Within HISS, the O interstitial near the interfaces of a HfO2/SiO2/Si(110) gate stack (0.7 Å into the amorphous SiO2 from interface 1, the upper (110) face of Si against SiO2, bonded to 2 Si at charge 0, bonded to 2 Si at charge -2, Fermi level at the VBM of Si, against O2 molecules) (remark: one site in one model; the defect moves or rebonds away from this site; not checked against measurements) is found to have an E_f (q = 0) of -4.30 eV.

near-interface V_Ga, fully strained (pseudomorphic) Al0.25Ga0.75N on GaN(0001) (4.2 Å into the Al0.25Ga0.75N from interface 1, the Ga face, (0001), of GaN against Al0.25Ga0.75N, at a site bonded to 4 N, Fermi level at the VBM of GaN, against α-Ga) was studied in HISS (remark: one site in one model; a broken-symmetry spin state; a hybrid's energy for a metal is a doubtful reference; not checked against measurements), where its E_f (q = +1) equals 6.69 eV.

Within hybrid DFT (HSE06), F on O's site in amorphous In-Ga oxide (In:Ga = 1:2) (mean over 4 sites with 2 Ga around the defect's anion, Fermi level at the conduction band minimum, against ½F2 and ½O2) (remark: a learned potential made the glass; not checked against measurements; some sites trap no further electrons) is found to have an E_f (q = +1) of -0.40 eV.

Within DFT (r2SCAN), gallium interstitial near the heterointerface of an amorphous HfO2 film on amorphous In3GaZn2O8 (2.6 Å into the amorphous In3GaZn2O8 from interface 2, bonded to 4 O at charge +3, Fermi level at the VBM of amorphous In3GaZn2O8, against α-Ga) (remark: one site in one model; includes a wider rearrangement of the stack; not checked against measurements) is found to have an E_f (q = +3) of -5.15 eV.

Within hybrid DFT (HSE06), O_i near the Al2SiO5/GaN(0001) interface (4.6 Å into the amorphous Al2SiO5 from interface 2, the N face, (000-1), of GaN against Al2SiO5, bonded to 2 Al + 1 O at charge 0, bonded to 2 Al at charge -2, Fermi level at the VBM of GaN, against O2 molecules) (remark: one site in one model; its depth differs with its charge; not checked against measurements) is found to have an E_f (q = -1) of 2.52 eV.

interstitial O near the interface of SiO2 on the polar faces of 4H-SiC (5.0 Å into the amorphous SiO2 from interface 2, the C face, (000-1), of 4H-SiC against SiO2, bonded to 2 Si at charge 0, bonded to 2 Si at charge -2, Fermi level at the VBM of 4H-SiC, against O2 molecules) was studied in DFT (r2SCAN) (remark: one site in one model; includes a wider rearrangement of the stack; the defect moves or rebonds away from this site; not converged with the cell's size; its depth differs with its charge; not checked against measurements), where its E_f (q = -2) equals 4.41 eV.

the CH3O adsorbate on the Ru(0001) slab with a pre-existing adlayer of 1.3 Cp rings/nm² (in-plane cell area 1.59 nm²) was studied in RPBE//rev-vdW-DF2 (remark: the same calculation in rev-vdW-DF2 missed its lab check on clean surfaces), where its formation energy relative to CH4(g), H2O(g) and H2(g) equals 1.32 eV.

Within optB88-vdW//rev-vdW-DF2, SiCl3 adsorbed on Si-terminated PtSi(011) (axes b < a < c) precovered with 5.1 Cl per nm² (1.58 nm² cell) (remark: the same calculation in rev-vdW-DF2 missed its lab check on clean surfaces; the surface itself rearranges; the layer rearranges into a higher form than its reference, and a lower one may exist) is found to have a formation energy relative to HCl(g), SiH4(g) and H2(g) of -2.31 eV and a change in adsorbate binding energy from the clean surface (positive = weakened, negative = strengthened) of 1.33 eV.